{"formula": "glassy InGaZnO4", "case": "Zn atom (bonded to 4 O; 3.85 Å from the defect) at an O vacancy holding one H (charge -1; as H on metal; the missing O was bonded to 2 In and 2 Zn; nearest metals In at 2.0 Å, Zn at 2.0 Å, In at 2.5 Å, Zn at 2.8 Å and Ga at 3.6 Å)", "xc": "r2SCAN", "remark": "not checked against measurements; a learned potential made the glass; it may ionize in a larger cell; metals trap two of the electrons, and in HSE06 such forms are almost never as stable as charge +1; without the cell's charged background, about 0.2 eV higher per unit of positive charge; with the core hole its sign may differ", "initial-state Zn 1s core-level binding energy shift relative to the Zn average in the defect-free film [eV]": -0.27, "change in the atom's initial-state Zn 1s binding energy on introducing the defect [eV]": 0.09}